First-principles data

Q: What does transition-state theory on PBEsol with r²SCAN+rVV10's prefactor give for an antimony adatom on tungsten (100) (remark: the same calculation in r2SCAN+rVV10 missed its lab check on barriers)?
A: The jump rate per path in the next-easiest direction after the easiest at 25 °C is 6.6e-13 s⁻¹, the jump rate per path in the next-easiest direction after the easiest at 100 °C is 6.3e-08 s⁻¹, the jump rate per path in the next-easiest direction after the easiest at 250 °C is 0.029 s⁻¹ and the jump rate per path in the next-easiest direction after the easiest at 400 °C is 41 s⁻¹.